rVV10 gives an atomically thin sheet of monoclinic Pt2SnO6 (C2/m) (1 layer) (remark: doubtful) a mean electron effective mass of 1.44 electron masses.

LDA gives monoclinic CuSe2Cl (P21/c) a mean electron effective mass of 0.85 electron masses.

SG4 gives monoclinic Bi2Ga2Ni4ZrHf3 (C2) a mean electron effective mass of 0.51 electron masses.

rMGGAC gives tetragonal PbMg2SiP4 (I-4) a mean electron effective mass of 0.39 electron masses.

r²SCAN gives orthorhombic ZrSe2 (zirconium diselenide) (Pca21) a mean electron effective mass of 1.21 electron masses.

MS1 predicts that Fr2ScAgCl6 (Fm-3m) has a mean electron effective mass of 0.60 electron masses.

PBEsol gives tetragonal Zn5S4Te (I-4) a mean electron effective mass of 0.14 electron masses.

AM05 predicts that tetragonal SnHgNa2Se4 (I-4) has a mean electron effective mass of 0.22 electron masses.